Q: What does DFT-r2SCAN give for cubic CoZnMn$_4$O$_8$ in #216?
A: The magnetic moment is 0.9 μ_B/atom.

Task: estimate the PET-OMat-S (machine-learned potential) result for NiAs-type TiAs in P63/mmc (started as NiAs type).
Answer: shear modulus (VRH average) 53.65 GPa, isotropic Young's modulus in the Voigt–Reuss–Hill (VRH) scheme 138.8 GPa, stiffness matrix element C11 157.4 GPa, stiffness matrix element C12 61.40 GPa, stiffness matrix element C13 108.3 GPa and stiffness matrix element C33 161.0 GPa

Q: What does DFT-PBE give for tetragonal RuNiSi$_4$ in #123?
A: The mean density of states in a window of roughly ±0.2 eV centred on E$_F$ is 0.341 states/eV per atom.

Task: estimate the PET-MAD-S 1.6 (machine-learned potential) result for orthorhombic GeHf$_2$C$_2$Sn in #44 (remark: without LO-TO splitting).
Answer: ω$_{max}$(Γ) 667 cm⁻¹

Task: estimate the rev-vdW-DF2 result for trigonal WNbS$_2$Se$_2$ in #156.
Answer: mass per unit volume 6.950 g/cm^3, average nearest-neighbor distance ⟨d$_{NN}$⟩ 2.490 Å, cell length a 3.309 Å, lattice constant c 12.57 Å and mean distance d$_{avg}$ of the 6 nearest atoms from the Nb site 2.526 Å

Task: estimate the PET-OMAD-S (machine-learned potential) result for trigonal TaMoN$_2$ in #164 (-1.6% biaxial strain parallel to (10$\bar{1}$0)).
Answer: energy relative to the unstrained structure 10.88 meV atom⁻¹ and mean in-plane normal stress in the tension-positive convention -10.63 GPa

Task: estimate the PET-OMAD-S (machine-learned potential) result for orthorhombic zinc orthostannate in #55 (+0.5% biaxial strain parallel to (001)).
Answer: energy relative to the unstrained structure 0.447 meV atom⁻¹ and mean in-plane normal stress in the tension-positive convention 1.231 GPa

Q: What does PET-OMat-S (machine-learned potential) give for PtRu2NiSi4 in Pm?
A: The B$_0$ is 194 GPa.

Q: What does SevenNet-l3i5 (machine-learned potential) give for LiSbTi2S6 in R3 (-0.75% uniaxial strain along [0001])?
A: The V/N is 20 Å^3/atom.

Task: estimate the AM05 result for CaCu5-type LaCo5 in P6/mmm.
Answer: magnetic moment 1.1 μ_B/atom
Experimentally, it has a saturation moment per atom of 1.18 μB (CaCu5 type, 4.2 K).

Q: What does PET-OMat-S (machine-learned potential) give for monoclinic Mg$_2$SnGeO$_6$ in #8 (-0.5% biaxial strain parallel to (100))?
A: The V/N is 12 Å^3/atom.

Task: estimate the DFT-r2SCAN result for HfZrO4 in Pc (-1.5% biaxial strain in the (001) plane).
Answer: calculated E$_g$ (direct) 4.710 eV

Task: estimate the AM05 result for cubic magnesium germanide.
Answer: V/N 22 Å^3/atom

Q: What does DFT-PBE give for tetragonal Mg$_2$Tm$_{12}$V$_2$Fe in #139?
A: The E$_f$ is 0.1 eV per atom.

Task: estimate the DFT (LDA) result for trigonal Cd$_3$Se$_2$Te in #156 (remark: without LO-TO splitting).
Answer: ω$_{max}$(Γ) 197 cm⁻¹

Q: What does r2SCAN+rVV10 give for orthorhombic WMoO$_6$ in #31?
A: The reciprocal of the direction-averaged inverse hole effective mass is 1.749 mₑ.